DFT results

## tetragonal Ta$_4$HfSi$_3$ in I4/mcm, (100)-oriented surface, thickness t = 10.0 Å
DFT (PBEsol) results
surface energy: 2.72 J m⁻²

## Ti5Ga2C3 in R-3m, neutral Ti-on-Ga antisite, 40-atom cell
DFT (PBEsol) results
electronic density of states near the Fermi level (within about 0.4 eV): 0.420 states/eV per atom

## monoclinic AuPd$_3$Fe in C2/c
EAM (force field) results
cell volume per atom: 14.5 Å3/atom

## monoclinic TiZrTe$_3$ in P2$_1$/m
hybrid DFT (HSE06) results
electronic density of states near the Fermi level (within about 0.2 eV): 0.184 states/eV per atom

## PtCuAg4 in C2/m
DFT (PBEsol) results
cell volume per atom: 15.5 Å3/atom

## 4H(b)-TaSe$_2$, oxygen substitutional on selenium (site 2 of 2), substitution level 1/24
r²SCAN+D3(BJ) results
electronic density of states near the Fermi level (within about 0.4 eV): 0.522 states/eV per atom

## tetragonal AgSc$_5$Se$_8$ in I$\bar{4}$m2, zirconium substitutional on scandium (4-fold site), substitution level 1/10
DFT (PBEsol) results
unit-cell edge length a: 7.873 Å
lattice constant c: 11.12 Å
average distance from the dopant site to its 4 nearest neighbors: 2.548 Å
lattice volume change on a per-atom basis: 0.034 %

## monoclinic MoWS$_3$Se in Cm, 2D sheet, 2-layer
HSE06+D3(BJ) results
remark: doubtful
valence band maximum below the vacuum level: 6.09 eV

## 1T-NbS$_2$ in P$\bar{3}$m1, carbon substitutional on sulfur, 12.5% C doping
optB88-vdW results
electronic density of states near the Fermi level (within about 0.4 eV): 0.372 states/eV per atom

## hexagonal SnGa$_5$Ba$_5$ in P$\bar{6}$m2, strontium substitutional on barium (14-fold site), substitution level 1/15
DFT (r2SCAN) results
substitutional energy: 0.12 eV

## monoclinic Zn$_2$Hg$_3$Se$_2$Te$_3$ in Cm, neutral zinc vacancy defect (next to 2 Se and 2 Te), 30-atom supercell, referenced to the pure elements
DFT (r2SCAN) results
defect formation enthalpy ΔH$_f$: 2.11 eV

## orthorhombic Zn$_2$AuPt$_5$ in Pbam, neutral antisite gold on the platinum sublattice (site 1 of 3), simulation box of 32 atoms
DFT (PBEsol) results
electronic density of states near the Fermi level (within about 0.4 eV): 0.711 states/eV per atom

## rhombohedral Ti$_3$Si$_4$C$_7$ in R3m, germanium substitutional on carbon (site 3 of 7), 14.3% Ge doping
hybrid DFT (HSE06) results
calculated ε(lowest unoccupied) − ε(highest occupied): 0.000 eV

## orthorhombic Ta$_3$HfSi$_2$ in Fmm2, (110)-oriented surface, thickness t = 6.6 Å
AM05 results
remark: doubtful: it includes the strain energy of another functional's geometry
surface energy: 2.80 J m⁻²

## MnNiSn in F-43m
MS-B86bl results
electronic density of states near the Fermi level (within about 0.2 eV): 0.657 states/eV per atom
avg. Fermi velocity v$_F$: 5.272 10⁵ m/s
spin polarization P close to the Fermi level: -18.81 %
max. atomic spin moment m$_s$: 3.826 Bohr magnetons

## hexagonal Al$_2$InC in P6$_3$/mmc, (10$\bar{1}$0)-oriented surface, thickness t = 5.4 Å
HISS results
electronic density of states near the Fermi level (within about 0.2 eV): 0.237 states/eV per atom